Calculations on a (001) film of SrS (about 15 Å thick, with Pb for the outermost Sr) with HSEsol yield a calculated smallest direct gap of 1.851 eV.
With r2SCAN+D3(BJ), we obtain for ZnLiRbO<sub>2</sub> (space group No. 12) a calculated smallest direct gap of 2.918 eV.
Calculations on the ZnHgMgS<sub>3</sub>(010) surface (space group No. 44) (6.0 Å film) with HSEsol yield a calculated smallest direct gap of 2.560 eV.
With HSE12, we obtain for the BiLaO<sub>4</sub>(001) surface (space group No. 15) (4.1 Å film) a calculated smallest direct gap of 2.991 eV.
With HISS, we obtain for the (100) surface of In5GaAs2Sb4 (space group C2) (6.7 Å film) a calculated smallest direct gap of 0.998 eV.
Calculations on the BiAlSr<sub>2</sub>O<sub>6</sub>(100) surface (space group No. 87) (5.6 Å film) with HISS yield a calculated smallest direct gap of 3.299 eV.
With r2SCAN+D3(BJ)+SOC, we obtain for MgY2F8 (space group C2/m) a calculated smallest direct gap of 8.214 eV.
Calculations on CdZn3S2Te2 (space group P3m1) with HISS+SOC yield a calculated smallest direct gap of 1.290 eV.
Calculations on the InMg<sub>2</sub>NaSe<sub>4</sub>(100) surface (space group No. 121) (12.5 Å film) with r2SCAN meta-GGA yield a calculated smallest direct gap of 1.757 eV.
Calculations on the In<sub>2</sub>ScN<sub>3</sub>(010) surface (space group No. 71) (9.3 Å film) with r2SCAN+rVV10+SOC yield a calculated smallest direct gap of 1.034 eV.
With HSE06 hybrid DFT, we obtain for ordered GeS<sub>0.25</sub>Se<sub>0.75</sub> (space group No. 36) a calculated smallest direct gap of 1.510 eV and a hole effective mass (harmonic mean over directions) of 0.377 m0.
With HISS, we obtain for the (110) surface of Cu2SnSSe2 (space group Cmc21) (11.8 Å film) a calculated smallest direct gap of 1.292 eV.